monoclinic AuInH₂O₄ [Pm, monoclinic] by r2SCAN (remark: doubtful: it includes the strain energy of another functional's geometry) => formation energy -0.9 eV per atom
rhombohedral Al₄C₃ [R-3m, rhombohedral] by PW91 (remark: doubtful: it includes the strain energy of another functional's geometry) => formation energy -0.2 eV per atom [observed: formation enthalpy = -209 kJ/mol, or -0.309 eV/atom (298 K)]
trigonal Fe₂Mn [P-3m1, trigonal] by PBE (remark: doubtful: it includes the strain energy of another functional's geometry) => formation energy 0.2 eV per atom
MgCdZn2S4 [P3m1], P3m1 order with 30% unlike pairs by PET-OMat-S (machine-learned potential) => formation energy -0.9 eV per atom
tetragonal InNi₂Zr₂ [P4/mbm, tetragonal] by PET-OMat-S (machine-learned potential) => formation energy -0.5 eV per atom
orthorhombic Ga₂Nb₃Ta₃ [Pmm2, orthorhombic] by WC (remark: doubtful: it includes the strain energy of another functional's geometry) => formation energy -0.2 eV per atom
InAl5Sb6 [P3m1] by rev-vdW-DF2 => formation energy -0.2 eV per atom
trigonal AlInPAs [P3m1, trigonal] by LDA => formation energy -0.4 eV per atom
rhombohedral ZrSiS₄ [R-3m, rhombohedral] by AM05 (remark: doubtful: it includes the strain energy of another functional's geometry) => formation energy -0.5 eV per atom
monoclinic GeSb₂SeTe₃ [Cm, monoclinic] by rev-vdW-DF2 => formation energy -0.1 eV per atom
21R-SiC [R3m] by PBEsol => formation energy -0.3 eV per atom [observed: SiC (phase not stated): formation enthalpy = -15 kcal/mol (298 K)]
cubic CdLaLi₂ [Fm-3m, cubic] by PBE => formation energy -0.1 eV per atom
SnO2 [Fd-3m] by PBEsol => formation energy -1.2 eV per atom [observed: SnO2 (cassiterite, P42/mnm): formation enthalpy = -580.74 kJ/mol (298 K)]
tetragonal LaSi₂TaO₈ [I-4, tetragonal] by MACE-MPA-0 (machine-learned potential) => formation energy -3.0 eV per atom
rutile HfO₂ [P4₂/mnm, tetragonal] by r2SCAN (remark: doubtful: it includes the strain energy of another functional's geometry) => formation energy -3.9 eV per atom [observed: HfO2 (phase not stated): formation enthalpy = -271.5 kcal/mol (298 K)]
rhombohedral Al₂SnSiO₆ [R3, rhombohedral] by PBEsol => formation energy -2.4 eV per atom
tetragonal Sn₂ZrHfO₈ [P-4m2, tetragonal] by PBEsol => formation energy -2.6 eV per atom
tetragonal MoFeBa₂O₆ [P4/mmm, tetragonal] by PBEsol => formation energy -2.4 eV per atom
Al5As2Sb3 [I-4m2] by PBE+D3(BJ) => formation energy -0.2 eV per atom
tetragonal SiGa [I-4m2, tetragonal] by WC => formation energy 0.2 eV per atom
cubic Ag₂LiSb [Fm-3m, cubic] by PBEsol => formation energy -0.2 eV per atom
hexagonal Ag₃LaSi₂ [P6/mmm, hexagonal] by PET-OMAD-S (machine-learned potential) => formation energy -0.2 eV per atom
SrCaHfZrO6 [F-43m] by SevenNet-l3i5 (machine-learned potential) => formation energy -3.2 eV per atom
N-phase NbNaO₃ by LDA => formation energy -3.0 eV per atom [observed: NbNaO3 (rhombic, Pbcm): formation enthalpy = -1325 kJ/mol (298 K)]
monoclinic Sn₂Ge₃SSe₄ [Cm, monoclinic] by PBEsol => formation energy -0.3 eV per atom
trigonal VWS₃Se [P3m1, trigonal] by PBE+D3(BJ) => formation energy -0.9 eV per atom
tetragonal NbSe₂ [I4₁/a, tetragonal] by MACE-MPA-0 (machine-learned potential) (remark: doubtful) => formation energy -0.6 eV per atom
HfTi3Si4 [Pm] by PET-MAD-S 1.6 (machine-learned potential) => formation energy -0.8 eV per atom
rhombohedral Al₃Ir [R-3m, rhombohedral] by LAK (remark: doubtful: it includes the strain energy of another functional's geometry) => formation energy -0.4 eV per atom
orthorhombic TiZr₂HfO₈ [C222, orthorhombic], C222 site ordering, fraction of unlike pairs = 50% by r2SCAN => formation energy -3.7 eV per atom
orthorhombic Fe₄Ba₂P₃As [Amm2, orthorhombic] by PBE => formation energy -0.8 eV per atom
orthorhombic AlGa₂In₂Sb₅ [C222, orthorhombic] by PBEsol (remark: doubtful: it relaxed to a cell whose proportions differ from the given one's by over 8%) => formation energy -0.1 eV per atom